DFT results

According to HSE, a neutral interstitial H atom in MnNiCl₆ in P3̄1m (24 atoms per supercell, pure elements as reference) (remark: doubtful: it includes the strain energy of another functional's geometry) has a defect formation energy of -0.92 eV.

At the GGA-PBEsol level, neutral Al on the Cr site in Nb₂Cr₃Al in R3̄m (24 atoms per supercell, pure elements as reference) shows a defect formation energy of 0.04 eV.

According to PET-OMat-S (machine-learned potential), neutral Zr on the Mo site (site 3 of 3) in Zr₂TiMo₃N₆ in P312 (36 atoms per supercell, pure elements as reference) has a defect formation energy of -1.26 eV.

According to r²SCAN, a neutral interstitial He atom in Ni₆CuGe in P6̄m2 (24 atoms per supercell, pure elements as reference) (remark: doubtful: it includes the strain energy of another functional's geometry) has a defect formation energy of 4.56 eV.

According to GGA-PBEsol, neutral W on the In site in Ti₂WIn in P4/mmm (32 atoms per supercell, pure elements as reference) has a defect formation energy of 1.38 eV.

According to GGA-PBEsol, a neutral Ru vacancy in La2Ru2Al in Immm (35-atom cell, from the pure elements) has a defect formation energy of 0.79 eV.

At the MS-B86bl level, neutral Pb on the Ba site (site 1 of 2) in Ba₃Ti₂PbO₉ in Amm2 (30 atoms per supercell, pure elements as reference) (remark: doubtful: it includes the strain energy of another functional's geometry) shows a defect formation energy of 4.28 eV.

At the BLYP level, neutral Zr on the Al site in ZrTa₂Al₄ in I4/mmm (28 atoms per supercell, pure elements as reference) (remark: doubtful: it includes the strain energy of another functional's geometry) shows a defect formation energy of 1.96 eV.

According to r²SCAN+SOC, a neutral Ga vacancy in NbZn2Ga in P4/mmm (32-atom cell, from the pure elements) (remark: doubtful) has a defect formation energy of 2.08 eV.

At the GGA-PBEsol level, a neutral Si vacancy (site 2 of 4) in NbW3Si8 in P4/mmm (48-atom cell, from the pure elements) shows a defect formation energy of 3.00 eV.

At the PET-OMAD-S (machine-learned potential) level, a neutral S monovacancy (site 7 of 8) in Hf₂TaSnS₈ in P3m1 (48 atoms per supercell, pure elements as reference) (remark: doubtful: it includes the strain energy of another functional's geometry) shows a defect formation energy of 3.70 eV.

At the HSE level, neutral Sn on the Al site in La₃CoAl₃Sn₂ in P31m (27 atoms per supercell, pure elements as reference) (remark: doubtful: it includes the strain energy of another functional's geometry) shows a defect formation energy of -1.60 eV.

According to r²SCAN, a neutral S vacancy (site 3 of 5) in Hf5S5Se3Te2 in Cm (30-atom cell, from the pure elements) (remark: doubtful: it includes the strain energy of another functional's geometry) has a defect formation energy of 4.51 eV.

At the r²SCAN+D3(BJ)-ATM+SOC level, neutral Cu on the Te site in CaLaCuSe₂Te in Cmcm (36 atoms per supercell, pure elements as reference) (remark: doubtful: it includes the strain energy of another functional's geometry) shows a defect formation energy of 4.35 eV.

According to HSE, a neutral Ta vacancy in TaNbPd in P4/nmm (24-atom cell, from the pure elements) (remark: doubtful: it includes the strain energy of another functional's geometry) has a defect formation energy of 3.35 eV.

At the r²SCAN level, a neutral interstitial Cu atom in Cd₄Zn₃Te₇ in Imm2 (28 atoms per supercell, pure elements as reference) (remark: doubtful) shows a defect formation energy of 2.10 eV.

According to HSE, a neutral Ni vacancy (next to 8 Al, 2 Co and 4 Rh) in Rh3CoNi3Al7 in P1 (28-atom cell, from the pure elements) (remark: doubtful: it includes the strain energy of another functional's geometry) has a defect formation energy of 1.01 eV.

At the PET-OMat-S (machine-learned potential) level, a neutral Ge monovacancy (site 7 of 7) in SnGe₅ in Pmm2 (supercell of 24 atoms, under tin-rich conditions) shows a defect formation energy of 2.03 eV.

At the r²SCAN+D3(BJ) level, neutral Sc on the Al site in Y₃Sc₂Al₃O₁₂ garnet (80 atoms per supercell, pure elements as reference) shows a defect formation energy of -0.35 eV.

According to LAK, a neutral interstitial Li atom in SnSi₁₁ in C222 (supercell of 48 atoms, under silicon-rich conditions) (remark: doubtful: it includes the strain energy of another functional's geometry) has a defect formation energy of 0.60 eV.

At the HSE level, a neutral interstitial H atom in Cu₆ZnGa in P6̄m2 (24 atoms per supercell, pure elements as reference) (remark: doubtful: it includes the strain energy of another functional's geometry) shows a defect formation energy of 0.95 eV.

According to PET-OMat-S (machine-learned potential), a neutral Ge monovacancy (site 8 of 8) in Sn₃Ge₈Si in Cm (36 atoms per supercell, pure elements as reference) has a defect formation energy of 1.44 eV.

According to HSE, a neutral Ga-on-Au antisite (11-fold site) in Au8Ga2Sb in P-1 (33-atom cell, from the pure elements) (remark: doubtful: it includes the strain energy of another functional's geometry) has a defect formation energy of 0.00 eV.

At the PET-OMAD-S (machine-learned potential) level, a neutral Ti vacancy (site 3 of 3) in Ti6RuAlC4 in P-6m2 (48-atom cell, from the pure elements) shows a defect formation energy of 7.68 eV.

According to HSE, a neutral In self-interstitial in PdIn₆ in P4/mmm (supercell of 28 atoms, under palladium-rich conditions) (remark: doubtful: it includes the strain energy of another functional's geometry) has a defect formation energy of 0.94 eV.

According to DFT-LDA, a neutral Ga monovacancy (site 2 of 3) in Ga₂AlP₃ in P4̄m2 (48 atoms per supercell, pure elements as reference) (remark: doubtful: it includes the strain energy of another functional's geometry) has a defect formation energy of 4.60 eV.

According to PET-OMat-S (machine-learned potential), a neutral Ti self-interstitial in Ti₄CuSi₄ in C2/m (27 atoms per supercell, pure elements as reference) has a defect formation energy of 2.87 eV.

According to HSE, neutral Se on the P site in a sheet of ZnPSeS₂ (30 atoms per supercell, pure elements as reference) (remark: doubtful: it includes the strain energy of another functional's geometry) has a defect formation energy of 2.84 eV.

According to GGA-PBEsol, a neutral Hf vacancy (site 3 of 3) in Hf3Zr2VN6 in P4mm (48-atom cell, from the pure elements) (remark: not the ground state) has a defect formation energy of 3.42 eV.

At the GGA-PBEsol level, a neutral Pd monovacancy in La₂PdSi₃ in P6/mmm (24 atoms per supercell, pure elements as reference) shows a defect formation energy of 2.38 eV.

At the SOGGA level, a neutral Al monovacancy (site 5 of 6) in Al₃As₂Sb in P1 (24 atoms per supercell, pure elements as reference) (remark: doubtful) shows a defect formation energy of 3.45 eV.

At the r²SCAN level, a neutral Si vacancy (site 1 of 5) in SiGe in Pmm2 (64-atom cell, Ge-rich) (remark: doubtful: a label or description may not fit the structure that was computed) shows a defect formation energy of 3.34 eV.